| compound | system | theory | remark | rise of the OH (at 6.35 fs) [Å] | rise of the OH (at 13.46 fs) [Å] | rise of the OH (at 20.19 fs) [Å] | rise of the OH (at 29.11 fs) [Å] | rise of the OH (at 39.61 fs) [Å] | rise of the OH (at 51.61 fs) [Å] |
|---|---|---|---|---|---|---|---|---|---|
| amorphous HfO2 with 6.7 OH per nm² | recoil ejection of OH from the surface, kick along the outward normal to the group OH as a whole, which has 1 O-Hf bond to the surface and whose O lies 0.54 Å below the highest atom, 1.19 nm² cell at 0 K, one trajectory after a recoil of 6.675 eV | r²SCAN molecular dynamics | a learned potential made the glass | 0.54 | 1.07 | 1.50 | 2.01 | 2.52 | 3.03 |